Crystal, Space group, Case, Functional, Remark, Result
MgCd₆Te₇, No. 8, "Sb_Cd (site 3 of 3), 1 out of 12", PBEsol+D3(BJ), -, net spin magnetisation per cell 1 μB; max. atomic spin moment m_s 0.550 μB
Ba₅Co₅O₁₄, No. 164, -, DFT-r2SCAN, doubtful, calculated energy gap between occupied and unoccupied states 0.267 eV
(110) TaCu₅ surface, No. 123, 5.7 Å thick, DFT-PBEsol, -, E_surf 2.03 J/m2
(100) Pb₃CdS₄ surface, No. 44, 6.1 Å thick, HSE12+SOC, -, calculated smallest direct gap 1.474 eV
ZrRhPdAl, I-4m2, "(100) surface, 6.2 Å film", AM05, doubtful: it includes the strain energy of another functional's geometry, E_surf 2.01 J/m2
(11-20) BaCuSb surface, No. 194, 6.8 Å thick, DFT-r2SCAN, -, avg. NN distance r_NN 2.811 Å; slab thickness between the outermost nuclei 4.765 Å; minimum interatomic distance 2.503 Å
(100) V₈W surface, No. 139, 8.9 Å thick, DFT-r2SCAN, -, density of states within about 0.2 eV of the Fermi energy 1.103 states/eV per atom
(100) InGa₂N₂As surface, No. 44, 3.4 Å thick, DFT-HSE06, doubtful: it includes the strain energy of another functional's geometry, E_surf 0.40 J/m2